First-principles data

| Compound | Symmetry | System | Theory | Result |
|---|---|---|---|---|
| tetragonal Au5Cu | #123 | - | r2SCAN+D4+SOC | density of states within about 0.2 eV of the Fermi level 0.262 states/eV per atom |
| tetragonal rutile vanadium dioxide | - | at 10 GPa | r2SCAN | density of states within about 0.2 eV of the Fermi level 0.421 states/eV per atom; spin polarisation near the Fermi level 100 %; largest spin moment on one atom 0.936 μB |
| trigonal Zr3SSeTe4 | #156 | - | HISS | density of states within about 0.2 eV of the Fermi level 0.090 states/eV per atom |
| tetragonal Nb5Ru | #123 | - | PBEsol | density of states within about 0.2 eV of the Fermi level 0.780 states/eV per atom; shear modulus (Hill average) 56.77 GPa; Young's modulus (Hill average) 156.1 GPa; elastic constant C11 299.4 GPa; elastic constant C12 186.5 GPa; elastic constant C13 142.7 GPa |
| MgLa2Y | P4/mmm | - | PBEsol | density of states within about 0.2 eV of the Fermi level 1.203 states/eV per atom; mean Fermi velocity 2.912 10⁵ m/s |
| WTa2Mo3 | Cmm2 | - | PBEsol | density of states within about 0.2 eV of the Fermi level 0.549 states/eV per atom; shear modulus (Hill average) 103.5 GPa; Young's modulus (Hill average) 274.3 GPa; Drude plasma energy (mean over directions) 6.809 eV; resistivity times mean free path, ρλ (mean over directions) 8.435 10⁻¹⁶ Ω m²; Poisson's ratio (Hill average) 0.325 |
| rhombohedral Mo4Se3 | #166 | on the lattice of Bi4Se3 | r2SCAN+rVV10 | density of states within about 0.2 eV of the Fermi level 0.387 states/eV per atom; spin polarisation near the Fermi level 56.26 %; largest spin moment on one atom 2.705 μB |
| AlLa2Y | P4/mmm | on the lattice of MgLa2Y | HSE06 | density of states within about 0.2 eV of the Fermi level 1.293 states/eV per atom; mean Fermi velocity 3.097 10⁵ m/s |
| TaPd2P2 | P-3m1 | - | r2SCAN+rVV10 | density of states within about 0.2 eV of the Fermi level 0.450 states/eV per atom |
| cubic TaNiCu4 | #216 | on the lattice of TaPtCu4 | HISS | density of states within about 0.2 eV of the Fermi level 0.412 states/eV per atom |
| MnNiP4 | P2/m | - | HSE06 | density of states within about 0.2 eV of the Fermi level 0.066 states/eV per atom; shear modulus (Hill average) 147.2 GPa; Young's modulus (Hill average) 347.5 GPa; Poisson's ratio (Hill average) 0.180; longitudinal speed of sound in a polycrystal 8.563 km/s; transverse speed of sound in a polycrystal 5.350 km/s |
| hexagonal Ti5Ta | #189 | - | HSEsol+SOC | density of states within about 0.2 eV of the Fermi level 0.949 states/eV per atom |